Within r²SCAN+DMFT at 600 K with a fixed double counting, paramagnetic, Ba2MnZn2As2O2 (space group I4/mmm) (double counting: fixed, kelvin: 600) is found to have a largest persistent on-site moment along one axis in the paramagnetic DMFT solution of 4.71 μ_B and a largest single-axis instantaneous local moment from dynamical mean-field theory of 4.74 μ_B.
Within PBEsol+DMFT at 600 K with a fixed double counting, paramagnetic, CuCr₂O₄ (space group #141) (double counting: fixed, bands: pbesol, kelvin: 600) is found to have a largest persistent on-site moment along one axis in the paramagnetic DMFT solution of 2.89 μ_B and a largest single-axis instantaneous local moment from dynamical mean-field theory of 3.05 μ_B.